DFT results

ZrHfS2Se2 (P3m1, no. 156), Se-site I (ISe) (site 4 of 4), substitution level 1/16 by HSE06+D3(BJ) (remark: doubtful) → total spin moment per cell 0.500 μB, maximum local spin moment 0.059 μB
CuLa3SiS7 (P63, no. 173), Si-site Bi (BiSi), substitution level 1/4 by optB86b-vdW → total spin moment per cell 1.002 μB, maximum local spin moment 0.143 μB
H3Sn2PCO3Cl2 (P-1, no. 2), P-site Si (SiP), substitution level 1/4 by optB88-vdW → total spin moment per cell 1 μB, maximum local spin moment 0.375 μB
CuAu-ordered InCuS2, In-site Co (CoIn), substitution level 1/8 by PBEsol+SOC (remark: doubtful: the moment doesn't fit the electron count, so bands are partly filled on this k-mesh) → total spin moment per cell 2.876 μB, maximum local spin moment 2.070 μB, largest absolute orbital contribution to an atom's magnetic moment 0.148 μB